DFT results

ZrHf3N in Pm-3m, No. 221 was studied in r2SCAN, where its bulk modulus equals 149 GPa.